Simulation summary

Within the RPA on formation and cohesion (on r2SCAN's orbitals), AlCuNi in P-3m1 is found to have a RPA-calculated E_form of -0.35 eV atom⁻¹ and a cohesive energy E_coh from ACFDT-RPA of 3.93 eV atom⁻¹.
Within r2SCAN+rVV10, the (210) surface plane of VTiP in Pnma is found to have a workfunction of 4.3 eV.